Simulation summary

[EAM (force field)] B2 nickel monoaluminide, +4.5% [110]/[001] shear strain (remark: without LO-TO splitting): highest optical phonon frequency at Γ = 352 1/cm